Simulation summary

* CuPt-ordered AsIn2Sb [R3m, No. 160]: TPSS (remark: doubtful: it includes the strain energy of another functional's geometry) formation energy -0.11 eV/atom